{"formula": "parallel bilayer of BN in Ab Ab stacking", "case": "at 8 GPa vertical pressure, sites listed from the bottom up, capitals for anions", "xc": "rev-vdW-DF2", "remark": "not checked against measurements; sensitive to the choice of valence shells", "energy (enthalpy) relative to Ab Bc stacking [meV per unit cell]": 93.86, "interlayer spacing between the facing atomic planes [Å]": 3.135}